Relaxed structures from a DFT study of S on Hf's site at the I2 stacking fault on (0001) in Hf (P63/mmc)

They can include metastable forms and reference structures, such as a clean host or a free molecule. Learned potentials proposed many of the starting structures, and made any amorphous part.

A guest at one site (Hf119S), relaxed in r2SCAN:
120
Lattice="9.5955 -5.54 0 0 11.08 0 -1.5993 -0.9233 25.3368" pbc="T T T"
Hf 4.767 -0.895 2.447
Hf 0.011 1.822 2.39
Hf 6.401 -3.698 2.48
Hf 1.585 -0.934 2.487
Hf 7.994 -0.949 2.475
Hf 3.212 1.847 2.479
Hf 6.433 1.865 2.467
Hf 1.602 4.597 2.476
Hf 4.824 4.638 2.459
Hf 8.012 4.622 2.468
Hf 0.004 7.31 2.506
Hf 3.177 7.396 2.476
Hf -0.004 0.016 4.923
Hf 4.8 -2.757 4.975
Hf 8.015 -2.781 4.975
Hf 3.199 -0.004 4.977
Hf 6.393 0 4.974
Hf 1.583 2.757 4.973
Hf 4.798 2.779 4.978
Hf 8.003 2.786 4.978
Hf -0.003 5.529 4.999
Hf 3.202 5.538 4.979
Hf 6.396 5.533 4.982
Hf 1.594 8.317 4.983
Hf 6.399 -3.689 7.522
Hf 1.593 -0.917 7.522
Hf 4.8 -0.921 7.52
Hf 7.995 -0.924 7.524
Hf 0.002 1.846 7.512
Hf 6.398 1.848 7.516
Hf 3.199 1.85 7.522
Hf 1.603 4.617 7.522
Hf 4.799 4.618 7.524
Hf 8.004 4.623 7.52
Hf 0.001 7.387 7.531
Hf 3.203 7.389 7.518
Hf 4.8 -2.771 10.07
Hf 7.997 -2.77 10.068
Hf 0 0 10.064
Hf 3.199 -0.001 10.066
Hf 6.398 0.001 10.068
Hf 1.6 2.771 10.067
Hf 4.795 2.768 10.07
Hf 7.995 2.77 10.066
Hf 0.001 5.542 10.074
Hf 3.199 5.541 10.069
Hf 6.397 5.541 10.068
Hf 1.6 8.312 10.067
Hf 7.998 -4.616 12.64
Hf 3.201 -1.845 12.64
Hf 6.4 -1.846 12.639
Hf 1.602 0.923 12.636
Hf 4.8 0.924 12.64
Hf 7.998 0.925 12.637
Hf 0.001 3.696 12.639
Hf 3.2 3.695 12.64
Hf 6.399 3.695 12.64
Hf 1.602 6.463 12.64
Hf 4.801 6.463 12.638
Hf 0.001 9.235 12.637
Hf 6.398 -3.695 15.188
Hf 1.6 -0.923 15.188
Hf 4.799 -0.922 15.19
Hf 7.997 -0.924 15.185
Hf 0.001 1.847 15.188
Hf 3.199 1.845 15.186
Hf 6.395 1.847 15.189
Hf 1.599 4.618 15.189
Hf 4.798 4.618 15.188
Hf 7.998 4.616 15.188
Hf 0.002 7.389 15.188
Hf 3.201 7.385 15.187
Hf 8 -4.62 17.736
Hf 3.201 -1.844 17.728
Hf 6.397 -1.849 17.725
Hf 1.602 0.927 17.725
Hf 4.802 0.925 17.732
Hf 7.998 0.924 17.716
Hf 0.004 3.692 17.727
Hf 3.202 3.694 17.724
Hf 6.407 3.701 17.729
Hf 1.604 6.466 17.73
Hf 4.801 6.466 17.727
Hf -0.006 9.24 17.726
Hf 7.995 -0.935 20.232
Hf 4.8 4.609 20.248
Hf -0.004 7.393 20.245
Hf 6.418 -3.706 20.254
Hf 1.602 -0.928 20.251
Hf 4.797 -0.924 20.258
Hf -0.015 1.831 20.258
Hf 3.2 1.855 20.252
Hf 6.407 1.864 20.252
Hf 1.605 4.614 20.252
Hf 7.993 4.632 20.305
Hf 3.204 7.399 20.255
Hf 8.002 0.844 22.733
Hf -0.011 9.221 22.747
Hf 6.397 -1.875 22.764
Hf 3.169 -1.817 22.792
Hf 1.615 0.922 22.76
Hf 4.838 0.943 22.773
Hf 0.004 3.672 22.764
Hf 3.227 3.714 22.782
Hf 6.42 3.697 22.775
Hf 1.578 6.472 22.762
Hf 4.804 6.458 22.759
Hf 8.01 -4.65 22.856
Hf 6.339 -3.651 25.284
Hf 1.487 -0.869 25.283
Hf 4.792 -0.894 25.284
Hf 7.986 -0.942 25.284
Hf 0.046 1.905 25.285
Hf 3.225 1.852 25.283
Hf 6.481 1.861 25.286
Hf 1.606 4.63 25.284
Hf 4.842 4.67 25.284
Hf -0.033 7.335 25.283
Hf 3.177 7.389 25.283
S -1.402 9.613 25.275

A guest at one site (Hf119S), relaxed in r2SCAN:
120
Lattice="9.5955 -5.54 0 0 11.08 0 -1.5993 -0.9233 25.3368" pbc="T T T"
Hf 1.614 2.749 0.028
Hf 6.386 -3.694 2.476
Hf 4.866 -0.929 2.476
Hf 8.023 -0.924 2.474
Hf 1.609 -0.802 2.476
S 3.563 1.376 2.487
Hf -0.071 1.836 2.475
Hf 6.342 1.781 2.473
Hf 4.735 4.614 2.476
Hf 7.978 4.597 2.474
Hf 1.596 4.69 2.475
Hf -0.02 7.407 2.476
Hf 3.207 7.408 2.474
Hf 1.62 2.744 4.905
Hf 4.801 -2.752 4.997
Hf 8.012 -2.782 4.995
Hf -0.009 -0.016 5
Hf 3.213 0.003 5.011
Hf 6.466 -0.046 5.026
Hf 7.963 2.747 4.985
Hf 4.783 2.758 4.98
Hf 0.023 5.526 4.994
Hf 3.2 5.534 5.001
Hf 6.369 5.526 4.979
Hf 1.591 8.348 4.967
Hf 6.397 -3.699 7.515
Hf 1.602 -0.928 7.513
Hf 4.795 -0.916 7.519
Hf 8.006 -0.926 7.535
Hf 6.378 1.848 7.512
Hf 0.02 1.854 7.508
Hf 3.188 1.859 7.458
Hf 1.597 4.594 7.512
Hf 4.805 4.611 7.518
Hf 7.988 4.621 7.517
Hf 0.002 7.388 7.508
Hf 3.185 7.39 7.512
Hf 4.797 -2.776 10.06
Hf 7.991 -2.772 10.065
Hf -0.003 0.001 10.07
Hf 3.197 0.008 10.068
Hf 6.397 -0.001 10.076
Hf 1.598 2.769 10.054
Hf 4.79 2.767 10.063
Hf 7.997 2.768 10.058
Hf 0 5.544 10.068
Hf 3.196 5.54 10.067
Hf 6.396 5.54 10.069
Hf 1.595 8.308 10.064
Hf 7.995 -4.616 12.637
Hf 3.197 -1.844 12.632
Hf 6.394 -1.846 12.635
Hf 1.598 0.924 12.634
Hf 4.796 0.924 12.638
Hf 7.995 0.925 12.637
Hf -0.002 3.693 12.632
Hf 3.197 3.694 12.633
Hf 6.396 3.693 12.634
Hf 1.6 6.466 12.636
Hf 4.795 6.464 12.635
Hf -0.003 9.233 12.633
Hf 6.394 -3.694 15.184
Hf 1.597 -0.924 15.181
Hf 4.795 -0.924 15.181
Hf 7.995 -0.924 15.182
Hf -0.003 1.849 15.184
Hf 3.196 1.847 15.184
Hf 6.396 1.846 15.184
Hf 1.595 4.617 15.18
Hf 4.795 4.617 15.182
Hf 7.995 4.616 15.182
Hf -0.002 7.388 15.185
Hf 3.197 7.387 15.184
Hf 7.996 -4.615 17.724
Hf 3.196 -1.847 17.724
Hf 6.398 -1.846 17.72
Hf 1.599 0.924 17.725
Hf 4.798 0.926 17.725
Hf 7.996 0.925 17.725
Hf 0.001 3.694 17.723
Hf 3.198 3.696 17.722
Hf 6.398 3.694 17.721
Hf 1.599 6.463 17.722
Hf 4.798 6.465 17.725
Hf 0 9.235 17.725
Hf 6.397 -3.694 20.245
Hf 1.597 -0.913 20.243
Hf 4.797 -0.922 20.235
Hf 7.998 -0.922 20.243
Hf 3.188 1.844 20.246
Hf 1.596 4.618 20.243
Hf 4.797 4.616 20.243
Hf 7.992 4.618 20.243
Hf -0.002 7.387 20.246
Hf 3.194 7.385 20.249
Hf 0.002 1.844 20.252
Hf 6.394 1.848 20.25
Hf 8.017 -4.609 22.783
Hf 3.195 -1.837 22.773
Hf 6.409 -1.848 22.761
Hf 1.589 0.936 22.834
Hf 4.779 0.927 22.779
Hf 7.998 0.927 22.785
Hf 0.001 3.672 22.78
Hf 3.205 3.69 22.774
Hf 6.39 3.698 22.78
Hf 1.587 6.467 22.784
Hf 4.799 6.461 22.78
Hf 0.006 9.233 22.78
Hf 3.203 -3.669 25.282
Hf 6.414 -3.706 25.284
Hf 4.862 -0.965 25.253
Hf 1.617 -0.915 25.273
Hf 3.186 1.837 25.295
Hf 6.363 1.823 25.294
Hf -1.572 4.607 25.284
Hf 1.601 4.61 25.277
Hf 4.766 4.606 25.299
Hf 7.99 4.605 25.279
Hf -0.01 7.43 25.311

A guest at one site (Hf119S), relaxed in r2SCAN:
120
Lattice="9.5955 -5.54 0 0 11.08 0 -1.5993 -0.9233 25.3368" pbc="T T T"
Hf 6.403 -3.678 2.472
Hf 1.609 -0.906 2.466
Hf 4.801 -0.916 2.473
Hf 8.016 -0.909 2.484
Hf 0.019 1.849 2.466
Hf 3.219 1.86 2.524
Hf 6.394 1.861 2.469
Hf 1.606 4.618 2.473
Hf 4.808 4.61 2.469
Hf 8.007 4.624 2.468
Hf 0.015 7.386 2.472
Hf 3.22 7.399 2.484
Hf 3.193 0.002 4.948
Hf 1.597 2.766 4.948
Hf 8.028 -2.785 4.983
Hf 4.825 -2.73 5.01
Hf -0.018 -0.008 4.974
Hf 6.404 0.006 4.977
Hf 4.813 2.78 5.005
Hf 8.002 2.763 4.978
Hf 0.047 5.547 5.01
Hf 3.205 5.545 4.977
Hf 6.393 5.551 4.978
Hf 1.601 8.347 4.983
Hf 6.434 -3.668 7.51
Hf 1.594 -0.875 7.525
Hf 8.023 -0.941 7.514
Hf 4.822 -0.809 7.522
Hf 0.037 1.821 7.525
Hf 6.501 1.835 7.492
Hf 1.709 4.583 7.522
Hf 8.001 4.621 7.521
Hf 4.838 4.715 7.492
Hf 0.039 7.409 7.51
Hf 3.195 7.422 7.514
S 2.803 1.62 8.009
Hf 4.728 2.731 9.901
Hf 4.785 -2.737 10.049
Hf 0.021 5.515 10.049
Hf 8.01 -2.803 10.078
Hf -0.104 -0.059 10.121
Hf 3.17 -0.048 10.13
Hf 6.421 -0.023 10.078
Hf 7.958 2.746 10.066
Hf 1.542 2.772 10.13
Hf 6.356 5.521 10.066
Hf 3.189 5.574 10.078
Hf 1.576 8.341 10.078
Hf 6.353 3.67 12.55
Hf 7.964 -4.627 12.649
Hf 3.184 -1.846 12.624
Hf 6.376 -1.848 12.627
Hf 1.565 0.905 12.621
Hf 4.776 0.93 12.579
Hf 7.996 0.91 12.634
Hf -0.008 3.683 12.624
Hf 3.192 3.674 12.579
Hf 1.586 6.448 12.627
Hf 4.785 6.473 12.634
Hf -0.026 9.214 12.649
Hf 6.376 -3.688 15.186
Hf 1.583 -0.927 15.181
Hf 4.787 -0.92 15.166
Hf 7.979 -0.932 15.181
Hf -0.013 1.837 15.181
Hf 3.184 1.84 15.154
Hf 6.384 1.85 15.151
Hf 1.596 4.608 15.166
Hf 4.792 4.607 15.151
Hf 7.962 4.598 15.168
Hf -0.007 7.368 15.186
Hf 3.181 7.379 15.181
Hf 7.988 -4.623 17.707
Hf 3.193 -1.851 17.703
Hf 6.39 -1.848 17.712
Hf 1.595 0.923 17.706
Hf 4.792 0.922 17.697
Hf 7.985 0.921 17.706
Hf -0.008 3.694 17.703
Hf 3.193 3.692 17.697
Hf 6.387 3.689 17.698
Hf 1.593 6.46 17.712
Hf 4.789 6.457 17.706
Hf -0.011 9.232 17.707
Hf 6.392 -3.696 20.23
Hf 1.595 -0.926 20.226
Hf 4.791 -0.921 20.225
Hf 7.995 -0.923 20.231
Hf -0.006 1.847 20.226
Hf 3.198 1.848 20.224
Hf 6.392 1.844 20.225
Hf 1.597 4.612 20.225
Hf 4.791 4.617 20.225
Hf 7.992 4.616 20.226
Hf -0.006 7.386 20.23
Hf 3.197 7.388 20.231
Hf 7.998 -4.611 22.759
Hf 3.201 -1.842 22.759
Hf 6.397 -1.844 22.755
Hf 1.6 0.925 22.755
Hf 4.802 0.925 22.758
Hf 7.998 0.928 22.76
Hf 0.003 3.696 22.759
Hf 3.201 3.699 22.758
Hf 6.397 3.695 22.751
Hf 1.6 6.465 22.755
Hf 4.802 6.465 22.76
Hf 0.004 9.235 22.759
Hf 3.199 -3.69 25.279
Hf 6.402 -3.683 25.283
Hf 1.605 -0.907 25.274
Hf 4.808 -0.921 25.28
Hf 7.998 -0.922 25.279
Hf 0.016 1.846 25.274
Hf 3.197 1.848 25.275
Hf 6.402 1.854 25.281
Hf 1.604 4.627 25.28
Hf 4.805 4.62 25.281
Hf 7.997 4.619 25.269
Hf 0.01 7.388 25.283

A guest at one site (Hf119S), relaxed in r2SCAN:
120
Lattice="9.5955 -5.54 0 0 11.08 0 -1.5993 -0.9233 25.3368" pbc="T T T"
Hf 1.609 -0.929 2.447
Hf 0.01 1.837 2.448
Hf 8.01 4.612 2.449
Hf 6.407 -3.699 2.465
Hf 4.812 -0.938 2.469
Hf 8.013 -0.928 2.468
Hf 3.224 1.837 2.456
Hf 6.404 1.834 2.451
Hf 1.614 4.618 2.452
Hf 4.81 4.605 2.467
Hf 0.021 7.371 2.457
Hf 3.219 7.383 2.468
Hf 4.813 -2.78 5.007
Hf 8.004 -2.773 4.995
Hf 0.028 -0.019 5.004
Hf 3.213 -0.01 4.989
Hf 6.405 -0.008 4.987
Hf 8.011 2.712 4.955
Hf 1.658 2.786 4.955
Hf 4.832 2.758 4.987
Hf 0.027 5.515 4.987
Hf 3.208 5.538 4.987
Hf 6.404 5.533 4.994
Hf 1.615 8.302 4.988
Hf 0.111 1.88 7.392
Hf 8.023 4.504 7.396
Hf 6.434 -3.714 7.527
Hf 1.63 -0.942 7.468
Hf 4.816 -0.935 7.532
Hf 8.003 -0.919 7.526
Hf 3.216 1.845 7.505
Hf 6.419 1.836 7.528
Hf 1.62 4.603 7.528
Hf 4.799 4.609 7.525
Hf 0.011 7.373 7.506
Hf 3.219 7.377 7.532
S 8.351 -4.819 9.113
Hf 4.773 -2.757 10.114
Hf 3.22 0.001 10.078
Hf 6.371 0.054 10.096
Hf 7.971 2.741 10.095
Hf 1.608 2.803 10.096
Hf 4.737 2.766 10.088
Hf 3.139 5.533 10.095
Hf -0.027 5.591 10.089
Hf 1.609 8.286 10.077
Hf 7.936 -2.586 10.157
Hf 6.209 5.498 10.153
Hf 7.981 0.944 12.634
Hf 3.173 3.696 12.634
Hf 7.963 -4.597 12.699
Hf 3.202 -1.849 12.658
Hf 6.387 -1.842 12.66
Hf 1.614 0.949 12.681
Hf 4.753 0.923 12.651
Hf -0.008 3.725 12.653
Hf 6.365 3.684 12.653
Hf 1.578 6.502 12.651
Hf 4.792 6.469 12.659
Hf -0.016 9.208 12.685
Hf 6.387 -3.689 15.182
Hf 1.585 -0.915 15.16
Hf 4.778 -0.914 15.2
Hf 7.985 -0.916 15.199
Hf 6.389 1.846 15.197
Hf -0.014 1.854 15.159
Hf 3.179 1.856 15.182
Hf 1.594 4.622 15.198
Hf 4.783 4.62 15.198
Hf 7.979 4.623 15.158
Hf -0.018 7.395 15.183
Hf 3.179 7.397 15.2
Hf 7.992 -4.614 17.73
Hf 3.186 -1.84 17.721
Hf 6.389 -1.841 17.718
Hf 1.59 0.925 17.723
Hf 4.793 0.931 17.72
Hf 7.989 0.925 17.719
Hf -0.004 3.692 17.716
Hf 3.194 3.699 17.719
Hf 6.397 3.699 17.717
Hf 1.591 6.465 17.72
Hf 4.789 6.468 17.717
Hf -0.006 9.241 17.724
Hf 6.392 -3.693 20.234
Hf 1.595 -0.923 20.233
Hf 4.795 -0.922 20.235
Hf 7.994 -0.925 20.235
Hf -0.002 1.847 20.231
Hf 3.196 1.846 20.233
Hf 6.393 1.847 20.236
Hf 1.596 4.617 20.236
Hf 4.797 4.618 20.235
Hf 7.994 4.616 20.232
Hf -0.002 7.388 20.233
Hf 3.196 7.386 20.235
Hf 7.998 -4.617 22.756
Hf 3.203 -1.849 22.758
Hf 6.4 -1.849 22.757
Hf 1.603 0.921 22.758
Hf 4.803 0.92 22.76
Hf 8 0.922 22.757
Hf 0.005 3.691 22.759
Hf 3.203 3.693 22.757
Hf 6.399 3.691 22.755
Hf 1.603 6.461 22.758
Hf 4.802 6.46 22.759
Hf 0.005 9.23 22.76
Hf 6.405 -3.698 25.282
Hf 1.612 -0.928 25.278
Hf 4.806 -0.933 25.279
Hf 0.009 1.838 25.277
Hf 3.206 1.846 25.272
Hf 6.408 1.843 25.277
Hf -1.596 4.61 25.272
Hf 1.611 4.615 25.278
Hf 4.806 4.61 25.281
Hf 0.01 7.377 25.278
Hf 3.205 7.382 25.276
Hf -1.593 10.152 25.277
